InP in F-43m, O_P at the In core of the 90° Shockley partial dislocation, Burgers vector 1/6⟨112⟩, line along ⟨110⟩, glide plane (111), core structure: glide set, with the double-period reconstruction, one defect per 16.7 Å of line by HSE06 on r²SCAN geometries (remark: the same calculation in r2SCAN missed its lab check in Si; includes the potential of a charged line, which depends on the cell) => binding energy to the dislocation in charge state +1 (positive = attractive) 1.02 eV
Si in Fd-3m, As on Si's site at the perfect 60° dislocation, Burgers vector 1/2⟨110⟩, line along ⟨110⟩, glide plane (111), core structure: glide set, with a 5/7 ring and its core atoms paired along the line, one defect per 15.4 Å of line by DFT-r2SCAN (remark: this method missed its lab check) => Eb to the dislocation (Eb > 0 attractive), EF − E_VBM = 0.21 eV 0.29 eV, Eb to the dislocation (Eb > 0 attractive), EF − E_VBM = 0.34 eV 0.28 eV
AlN in P6_3mc, Be_Al at an a-type edge threading dislocation, Burgers vector 1/3⟨11-20⟩, line along [0001], glide plane (1-100), core structure: 4 ring, one defect per 10.0 Å of line by HSE06 on r²SCAN geometries (remark: the same calculation in r2SCAN missed its lab check in Si; the clean core has a lower form, which was corrected for) => binding energy to the dislocation in charge state -1 (positive = attractive) 1.78 eV, binding energy to the dislocation in charge state 0 (positive = attractive) 2.32 eV
GaN in P63mc, Y on Ga's site at the perfect basal screw dislocation, Burgers vector 1/3⟨11-20⟩, line along ⟨11-20⟩, core structure: shuffle set, in the middle of a six-membered ring, one defect per 12.7 Å of line by HSE06 on r²SCAN geometries (remark: the same calculation in r2SCAN missed its lab check in Si) => binding energy to the dislocation in charge state 0 (positive = attractive) 1.72 eV
ZnSe in F-43m, Se vacancy at the Se core of the 30° Shockley partial, Burgers vector 1/6⟨112⟩, line along ⟨110⟩, glide plane (111), lowest core structure found, one defect per 16.0 Å of line by HSE06 on r²SCAN geometries (remark: the same calculation in r2SCAN missed its lab check in Si; includes the potential of a charged line, which depends on the cell) => binding energy to the dislocation in charge state +2 (positive = attractive) 2.31 eV
AlAs in F-43m, As on Al's site at the Al core of the 30° Shockley partial, Burgers vector 1/6⟨112⟩, line along ⟨110⟩, glide plane (111), core structure: glide set, with its core atoms paired along the line, one defect per 16.1 Å of line by dielectric-dependent r²SCAN hybrid on r²SCAN geometries (remark: the same calculation in r2SCAN missed its lab check in Si; includes the potential of a charged line, which depends on the cell) => Eb to the dislocation (Eb > 0 attractive), EF at midgap, q_core = +2, q_bulk = +1 1.83 eV
GaP in F-43m, Si_Ga at the Ga core of the 90° Shockley partial dislocation, Burgers vector 1/6⟨112⟩, line along ⟨110⟩, glide plane (111), core structure: glide set, with the double-period reconstruction, one defect per 15.4 Å of line by HSE06 on r²SCAN geometries (remark: the same calculation in r2SCAN missed its lab check in Si; includes the potential of a charged line, which depends on the cell) => binding energy to the dislocation in charge state +1 (positive = attractive) 0.77 eV
SiC in F-43m, Mo_Si at the Si core of the 90° Shockley partial dislocation, Burgers vector 1/6⟨112⟩, line along ⟨110⟩, glide plane (111), core structure: glide set, with the double-period reconstruction, one defect per 12.3 Å of line by DFT-r2SCAN (remark: this method missed its lab check in Si) => Eb to the dislocation (Eb > 0 attractive), EF − E_VBM = 0.52 eV 1.04 eV, Eb to the dislocation (Eb > 0 attractive), EF − E_VBM = 1.72 eV 1.08 eV
Ge in Fd-3m, helium interstitial at the 90° Shockley partial, Burgers vector 1/6⟨112⟩, line along ⟨110⟩, glide plane (111), core structure: glide set, with the double-period reconstruction, one defect per 16.1 Å of line by DFT-r2SCAN (remark: this method missed its lab check in Si) => binding energy to the dislocation in charge state 0 (positive = attractive) 0.45 eV
Ta in Im-3m, mixed 1/2⟨111⟩ dislocation (character angle 71°) with an S interstitial, 1/2⟨111⟩(110) slip system, dislocation line along ⟨111⟩, one defect every 8.5 Å along the dislocation by RPBE on PBEsol geometries (remark: the same calculation in r2SCAN missed its lab check) => Eb to the dislocation, positive if attractive 1.42 eV
Nb in Im-3m, Ar on Nb's site at the 1/2⟨111⟩ screw dislocation, Burgers vector 1/2⟨111⟩, line along ⟨111⟩, one defect per 8.5 Å of line by r²SCAN on PBEsol geometries (remark: this method missed its lab check in other metals) => Eb to the dislocation, positive if attractive 0.53 eV